Simulation summary

We ran r2SCAN+D4 on Bi4GeTe7 (P-3m1) and found that its energy to create one tellurium vacancy on a crystal facet is 1.52 eV.
When GeAs4Te7 (P-3m1) is calculated with r2SCAN+D4, the energy to create one tellurium vacancy on a crystal facet is 1.12 eV.
When Bi2GeTe4 (R-3m) is calculated with r2SCAN+D4, the energy to create one tellurium vacancy on a crystal facet is 1.60 eV.